{"compound": "amorphous InGaZnO₄ with a low mass density of 5.24 g cm⁻³", "system": "Zn atom (neighbours O at 1.97, 1.98, 2.09 and 2.12 Å; nearest metal Zn at 3.03 Å), undefected host, quenched structure no. 6", "method": "HSE06 ΔSCF on r2SCAN geometries", "remark": "not checked against measurements; a learned potential made the glass", "ΔBE(Zn 2p) relative to the Zn mean in the defect-free film [eV]": 0.22}